MoO2F (Imma) by DFT (r2SCAN) → bulk modulus 189 GPa
zirconium tin nitride ZrSnN2 (R3m) by hybrid DFT (HSE06) → calculated band gap 1.72 eV
intermetallic TaMo3 (001) (Imma) by DFT (r2SCAN) → work function 4.67 eV
intermetallic Y3NiRh2 (Cmcm) by DFT (r2SCAN) → density 7.06 g/cm³, energy above competing phases 23 meV/atom, cohesive energy 5.33 eV/atom, states at Fermi level 0.47 per eV per atom
Sc2AlSi2 (P4/mbm), spin-orbit: if heavy by DFT (r2SCAN) → resistivity at 300 K of a square wire 8 nm wide in r2SCAN, with any correction for spin-orbit coupling 45.3 μΩ cm
nickel hafnium nitride NiHf6N4 (Cmcm) by DFT (r2SCAN) → shear modulus 140 GPa, Young's modulus 348 GPa
wurtzite zinc(II) oxide by AMSET without the carriers' screening of phonons (r²SCAN's bands fitted to HSE06's, with spin-orbit coupling) → share of polar phonons in the pure crystal's scattering of electrons at 900 K 93 %, ratio of the best axis's peak power factor with electrons at 900 K by AMSET to the worst axis's at that doping 1.0, peak power factor with electrons at 900 K by AMSET along the best axis 3.5 μW/(cm K²), conductivity with 10¹⁹ electrons per cm³ at 900 K by AMSET 38 S/cm, mobility with 10¹⁹ electrons per cm³ at 900 K by AMSET 24 cm²/(V s)
bismuth titanium tungsten oxide BiTiWO6 (R3) by DFT (r2SCAN) → volume 12.9 Å³/atom
AlMgCa3CO2N (11-20) (R3m) by DFT (r2SCAN) → surface energy 1.72 J/m2
LiCu3Ti2O6 (C2/m) by r²SCAN+U → net magnetic moment 0.00 μB/atom
FeRh2O4 (I41/amd) by r²SCAN+U → bulk modulus 196 GPa
MgCu7Ge8O24 (P2/m) by DFT-PBEsol → largest atomic moment 0.63 μB, magnetisation 0.02 T, lead of parallel spins over the best other order -60 meV per magnetic atom
bismuth scandate (BiScO3) (R3c) by r²SCAN with spin-orbit coupling → overall share of the conduction edge's spins on one axis in r2SCAN 92 %, valley splitting of the valence edge in r2SCAN 8 meV
Ti3Si2N6 (P-3m1) by r²SCAN, for the best-conducting or the mean polarisation → energy of the lowest plasmon for the best-conducting or the mean polarisation 1.82 eV
cesium lead germanide Cs2PbGe (I-4c2), (211) surface by DFT (r2SCAN) (remark: perhaps lowered by a distortion) → surface energy 0.22 J/m2
indium tantalum niobium oxide In2TaNbO6 (R3) by hybrid DFT (HSE06) → calculated least direct gap 2.63 eV, calculated band gap with spin-orbit coupling 2.18 eV, density 5.25 g/cm³, energy above competing phases 61 meV/atom
Ag3Ge5P6 (I-43m) by r²SCAN+rVV10 → net magnetic moment 0.00 μB/atom
Sc6O5N (P4/mmm) by DFT (r2SCAN) → net magnetic moment 0.00 μB/atom
Sn3GaInMg3Sb8 (P-4) by DFT (r2SCAN) → density 4.84 g/cm³, energy above competing phases 18 meV/atom, cohesive energy 2.74 eV/atom
GeSi4O2S4 (I-4m2), carriers: both by PBEsol, with the gap widened to HSE06's → electronic permittivity with the gap widened to HSE06's 4.1, static permittivity with the gap widened to HSE06's 5.8
Sn2O(PO4)2 (Pnma) by DFT (r2SCAN) → bulk modulus 84 GPa
intermetallic PdAgAu (Cmmm), spin-orbit: if heavy by the Boltzmann equation for a metal (on r²SCAN's electron-phonon coupling, with PBEsol's spin-orbit correction) → phonon-limited resistivity at 300 K in r2SCAN, with any correction for spin-orbit coupling 3.36 μΩ cm, phonon-limited resistivity at 300 K along the best direction in r2SCAN, with any correction for spin-orbit coupling 3.08 μΩ cm, ratio of the highest to the lowest resistivity by direction in r2SCAN, with any correction for spin-orbit coupling 1.16, mean free path of electrons at 300 K in r2SCAN, with any correction for spin-orbit coupling 41.6 nm, Drude lifetime of the electrons at 300 K 43.6 fs, resistivity at 300 K of a square wire 8 nm wide in r2SCAN, with any correction for spin-orbit coupling 17.8 μΩ cm
PdFeSb2Te2 (P21) by DFT (r2SCAN) → shear modulus 45 GPa, Young's modulus 114 GPa
Ga2GeO5 (Pbcm), temperature: 300 by hybrid DFT (HSE06) → lattice thermal conductivity along c at 300 K by the Boltzmann equation in HSE06 19.92 W/(m K)